Formula & Space group & Method & Mean distance from the Bi site to its 6 nearest neighbours [Å] \\
\hline
Sc₆PBi₅ & C2/m & r2SCAN & 2.995 \\